DFT results

When Zn₂SnO₄ (P₄₁₂₂) with a 3.12% Zr fraction on the Zn sublattice (7.7×10²⁰ cm⁻³) (neutral charge state, periodic dopant images, 6 O nearest neighbours, cell held at the pristine r2SCAN lattice, site symmetry 2) is calculated with DFT-r2SCAN (remark: not checked against measurements; another form is close in energy, and other methods may prefer it), the c-axis strain ε_c for an unconstrained cell is 0.497 %, the relative linear expansion perpendicular to c expected on cell optimization is 0.462 %, the solute lattice expansion coefficient (linear strain per solute number density) is 6.14 Å^3 and the calculated ΔE_g from dopant-induced strain only is -0.060 eV.

We ran DFT-r2SCAN on Zn₂SnO₄ (P₄₁₂₂) with 12.5% In substitution for Zn (3.1×10²¹ cm⁻³) (neutral charge state, periodic dopant images, 4 O nearest neighbours, cell held at the pristine r2SCAN lattice, site symmetry 2) (remark: not checked against measurements; another form is close in energy, and other methods may prefer it) and found that its c-axis strain ε_c for an unconstrained cell is 1.114 %, its relative linear expansion perpendicular to c expected on cell optimization is 1.154 %, its solute lattice expansion coefficient (linear strain per solute number density) is 3.70 Å^3 and its calculated ΔE_g from dopant-induced strain only is -0.141 eV.